{"formula": "trigonal CdPbSSe", "sg": "P3m1", "xc": "PBE", "formation enthalpy [eV atom⁻¹]": -0.5}
{"formula": "orthorhombic titanium niobium oxide (TiNbO4)", "sg": "Cmmm", "xc": "WC", "formation enthalpy [eV atom⁻¹]": -3.1}
{"formula": "rhombohedral SbAlO3", "sg": "R-3c", "xc": "MACE-MPA-0 (machine-learned potential)", "formation enthalpy [eV atom⁻¹]": -2.0}
{"formula": "Bi2O2Te", "sg": "R-3m", "xc": "PBE+D3(BJ)", "formation enthalpy [eV atom⁻¹]": -0.7}
{"formula": "orthorhombic ordered HgS0.5Se0.5", "sg": "Amm2", "xc": "rVV10", "formation enthalpy [eV atom⁻¹]": 0.0}
{"formula": "Pb2SbBr", "sg": "P4/mmm", "xc": "PBE", "formation enthalpy [eV atom⁻¹]": -0.3}
{"formula": "cubic CoPdCuIn intermetallic", "sg": "F-43m", "xc": "r2SCAN", "remark": "doubtful: it includes the strain energy of another functional's geometry", "formation enthalpy [eV atom⁻¹]": 0.0}
{"formula": "orthorhombic sodium cobalt vanadium oxide (NaCoVO4)", "sg": "Cmcm", "xc": "PBE+U", "formation enthalpy [eV atom⁻¹]": -2.1}
{"formula": "Ti2Nb4Fe7", "sg": "R-3m", "xc": "PBE", "formation enthalpy [eV atom⁻¹]": -0.2}
{"formula": "trigonal Hg3SSeTe", "sg": "P3m1", "xc": "PET-OMat-S+D3(BJ) (machine-learned potential)", "formation enthalpy [eV atom⁻¹]": -0.1}
{"formula": "tetragonal barium lead tin oxide (BaPbSn2O6)", "sg": "P4/mmm", "xc": "r2SCAN", "remark": "doubtful: it includes the strain energy of another functional's geometry", "formation enthalpy [eV atom⁻¹]": -2.1}
{"formula": "Sn2SSe3", "sg": "P-3m1", "case": "P-3m1 order with 12% unlike pairs", "xc": "r2SCAN", "remark": "doubtful: it includes the strain energy of another functional's geometry", "formation enthalpy [eV atom⁻¹]": -0.4}
{"formula": "tetragonal calcium terbium iron oxide (CaTb2FeO5)", "sg": "I4/mcm", "xc": "PBE+U", "formation enthalpy [eV atom⁻¹]": -3.1}
{"formula": "L12 TaRh3", "sg": "Pm-3m", "xc": "PBEsol", "formation enthalpy [eV atom⁻¹]": -0.6}
{"formula": "SnPbGeSiO8", "sg": "P2", "xc": "PBE", "formation enthalpy [eV atom⁻¹]": -1.6}
{"formula": "trigonal WSSe", "sg": "P-3m1", "case": "P-3m1 atomic arrangement with 0% mixed pairs", "xc": "PET-OMat-S+D3(BJ) (machine-learned potential)", "formation enthalpy [eV atom⁻¹]": -0.7}
{"formula": "hexagonal molybdenum phosphide", "sg": "P6_3/mmc", "xc": "MACE-MPA-0 (machine-learned potential)", "formation enthalpy [eV atom⁻¹]": -0.1}
{"formula": "orthorhombic tin lead silicide (Sn2PbSi)", "sg": "Pmm2", "xc": "PBEsol", "remark": "doubtful: it includes the strain energy of another functional's geometry", "formation enthalpy [eV atom⁻¹]": 0.2}
{"formula": "hexagonal SbNbSe2Te2", "sg": "P-6m2", "xc": "PBE+D3(BJ)", "formation enthalpy [eV atom⁻¹]": -0.3}
{"formula": "orthorhombic GaIn2N2As", "sg": "Imm2", "xc": "SCAN", "remark": "doubtful: it includes the strain energy of another functional's geometry", "formation enthalpy [eV atom⁻¹]": -0.2}
{"formula": "tetragonal ruthenium cobalt silicide (RuCo4Si10)", "sg": "I4/mmm", "xc": "PBEsol", "remark": "doubtful: it includes the strain energy of another functional's geometry", "formation enthalpy [eV atom⁻¹]": -0.5}
{"formula": "orthorhombic Ta4NiAl11 intermetallic", "sg": "C222", "xc": "PBE", "remark": "doubtful: it includes the strain energy of another functional's geometry", "formation enthalpy [eV atom⁻¹]": -0.3}
{"formula": "MgAl2O4 spinel", "sg": "Fd-3m", "xc": "SevenNet-0 (machine-learned potential)", "formation enthalpy [eV atom⁻¹]": -3.0, "experiment": "formation enthalpy = -2300.3 kJ/mol (spinel, 298 K, internally consistent dataset, optimised value)"}
{"formula": "rhombohedral vanadium niobium silicide (VNbSi2)", "sg": "R-3m", "xc": "PET-OMat-S (machine-learned potential)", "formation enthalpy [eV atom⁻¹]": -0.1}